First-principles data

DFT (r2SCAN) gives NbLiO3 (P4mm, no. 99) a distance to the next valence band of 0.00 eV.
DFT (r2SCAN) predicts that Hf3Ni3As4 (I-43d) has a distance to the next valence band of 0.00 eV.
r²SCAN+rVV10 predicts that Rb2MgCdAs2 (P-4m2) has a distance to the next valence band of 0.00 eV.
r²SCAN+rVV10 predicts that C9H7Cl2NO (P-1) has a distance to the next valence band of 0.16 eV.
DFT (r2SCAN) gives BeP2O6 (C2221) a distance to the next valence band of 0.03 eV.
DFT (r2SCAN) gives YBa2TlF8 (I-4m2, no. 119) a distance to the next valence band of 1.80 eV.
DFT (r2SCAN) gives RaSiH6 (R-3m, no. 166) a distance to the next valence band of 0.38 eV.
DFT (r2SCAN) predicts that Zr3Nd4O12 (P-1, no. 2) has a distance to the next valence band of 0.01 eV.
DFT (r2SCAN) predicts that Ni4Zr3Sb2As2 (I-42m, no. 121) has a distance to the next valence band of 0.00 eV.
r²SCAN+rVV10 predicts that Na2Pb3Br8 (C2/m) has a distance to the next valence band of 0.12 eV.
DFT (r2SCAN) predicts that YP7 (P21/c, no. 14) has a distance to the next valence band of 0.00 eV.
DFT (r2SCAN) gives ZrHo3Li3S8 (R-3m, no. 166) a distance to the next valence band of 0.03 eV.
DFT (r2SCAN) gives CaZnOS (P63mc) a distance to the next valence band of 0.00 eV.
r²SCAN+rVV10 gives C10H11NO2S (P-1, no. 2) a distance to the next valence band of 0.00 eV.
DFT (r2SCAN) gives Tutton's salt Cs2Mg(SO4)2·6H2O a distance to the next valence band of 0.00 eV.
DFT (r2SCAN) gives La3TlO6 (Cmc21, no. 36) a distance to the next valence band of 0.00 eV.
DFT (r2SCAN) gives ordered In0.25Al0.75P (P-43m, no. 215) a distance to the next valence band of 0.00 eV.
r²SCAN+rVV10 predicts that HoCs3Sb2 (Ibam, no. 72) has a distance to the next valence band of 0.22 eV.
r²SCAN+rVV10 predicts that Cs3Br3F (C2/m, no. 12) has a distance to the next valence band of 0.05 eV.
r²SCAN+rVV10 predicts that C15H10BrNO2 (Cc, no. 9) has a distance to the next valence band of 0.01 eV.
r²SCAN+rVV10 gives Ta6ErCsCl18 (P-31c, no. 163) a distance to the next valence band of 0.06 eV.
DFT (r2SCAN) gives NbScO4 (C2/m, no. 12) a distance to the next valence band of 0.00 eV.
DFT (r2SCAN) predicts that Cu2BaCs2H6 (C2/m, no. 12) has a distance to the next valence band of 0.05 eV.
r²SCAN+rVV10 gives Ba2OSe (P4/nmm, no. 129) a distance to the next valence band of 0.02 eV.